First-principles data

When C10H12N2O8S2 (space group P-1) is calculated with r2SCANh, the calculated Eg (direct) is 4.880 eV.

We ran HSE06+D3 on rhombohedral YClAt2 (space group No. 160) and found that its calculated Eg (direct) is 2.762 eV and its directionally averaged hole effective mass (harmonic mean) is 0.536 m_0.

When tetragonal hafnium titanate (HfTiO4) (space group No. 113) (ε_biax = +1% in the (001) plane, all other strains zero) is calculated with HSE, the calculated Eg (direct) is 3.996 eV.

We ran GGA-PBEsol on rhombohedral Be2Zn3S5 (space group No. 160) (P = 5 GPa) and found that its calculated Eg (direct) is 2.941 eV.

We ran HSE06@PBE on tetragonal Tl3SeO4F (space group No. 140) and found that its calculated Eg (direct) is 4.089 eV.

We ran HSE on triclinic NbV3O10 (space group No. 1) and found that its calculated Eg (direct) is 3.477 eV.

We ran HSE06+D3(BJ) on monoclinic ZrTi2Se6 (space group No. 12) (remark: doubtful) and found that its calculated Eg (direct) is 0.504 eV.

When tetragonal Pb3Cd2S5 (space group No. 139) is calculated with r²SCAN, the calculated Eg (direct) is 1.007 eV.

We ran r²SCAN on triclinic Pt8SeS7 (space group No. 1) and found that its calculated Eg (direct) is 0.436 eV.

When monoclinic Ba2InGaO5 (space group No. 8) (+0.5% isotropic strain within the (001) plane) is calculated with mBJ, the calculated Eg (direct) is 3.929 eV.

When monoclinic NbOBrI2 (space group No. 12) (P = 4 GPa) is calculated with vdW-DF-cx, the calculated Eg (direct) is 0.791 eV.

When monoclinic InAl2AsSb2 (space group No. 8) is calculated with LDA, the calculated Eg (direct) is 0.626 eV.

We ran evGW0@r2SCAN on monoclinic Bi6S2Te7 (space group No. 12) and found that its calculated Eg (direct) is 0.739 eV.

We ran HSE on monoclinic CaBiSe2Br (space group No. 12) (+1.5% isotropic strain within the (001) plane) and found that its calculated Eg (direct) is 2.439 eV.

When orthorhombic CaZrO3 (space group Pnma) (+1.6% uniaxial strain along [010], other dimensions held) is calculated with LDA (VWN), the calculated Eg (direct) is 3.945 eV.

When tetragonal Li5PO (space group No. 123) is calculated with LDA, the calculated Eg (direct) is 1.241 eV.

We ran HSEsol on trigonal Zr5SSe9 (space group No. 156) (ε_biax = -3% in the (0001) plane, all other strains zero) and found that its calculated Eg (direct) is 1.505 eV.

When NaClF (space group I4/mmm) is calculated with r²SCAN, the calculated Eg (direct) is 2.540 eV.

We ran HSE on monoclinic Ga2Al2NP3 (space group No. 8) and found that its calculated Eg (direct) is 1.180 eV and its directionally averaged hole effective mass (harmonic mean) is 0.285 m_0.

We ran TASK on O (space group Cmcm) (started as Cmcm) and found that its calculated Eg (direct) is 1.286 eV.

When cubic Sc5AgS8 (space group No. 216) is calculated with HSE, the calculated Eg (direct) is 2.453 eV.

We ran r2SCANh on triclinic Li2ZnBr2I2 (space group No. 1) (under uniaxial strain of +2% in the [010] direction) and found that its calculated Eg (direct) is 4.613 eV.

We ran HSE on ScAgCr2O8 (space group I-4m2) and found that its calculated Eg (direct) is 2.022 eV and its directionally averaged hole effective mass (harmonic mean) is 2.580 m_0.

We ran SOGGA on monoclinic RbKAgAs (space group No. 11) and found that its calculated Eg (direct) is 1.062 eV.

When rhombohedral cadmium metagermanate (CdGeO3) (space group No. 167) is calculated with PBE0, the calculated Eg (direct) is 3.557 eV and the median optical transition energy is 11.76 eV.

When trigonal LaSiNbO6 (space group No. 163) is calculated with HSE, the calculated Eg (direct) is 4.801 eV, the directionally averaged hole effective mass (harmonic mean) is 1.113 m_0, the Voigt–Reuss–Hill shear modulus is 67.07 GPa, the Young's modulus (Voigt–Reuss–Hill average) is 177.6 GPa, the C11 is 320.8 GPa and the C12 is 152.2 GPa.

When monoclinic MgCd3Zn2Se6 (space group No. 8) (-1.5% isotropic strain within the (001) plane) is calculated with GLLB-SC, the calculated Eg (direct) is 1.952 eV.

When triclinic PbSnS2 (space group No. 2) is calculated with HSE, the calculated Eg (direct) is 1.508 eV.

We ran GW (G0W0 from r2SCAN) on perovskite cesium cadmium fluoride and found that its calculated Eg (direct) is 7.659 eV and its median optical transition energy is 16.34 eV.

We ran r²SCAN on MgZnSSe (space group R3m) and found that its calculated Eg (direct) is 2.271 eV.

When trigonal NaInTiF6 (space group No. 149) is calculated with r²SCAN, the calculated Eg (direct) is 2.558 eV.

When trigonal Cd5ZnSe3Te3 (space group No. 156) is calculated with PBE0, the calculated Eg (direct) is 1.715 eV.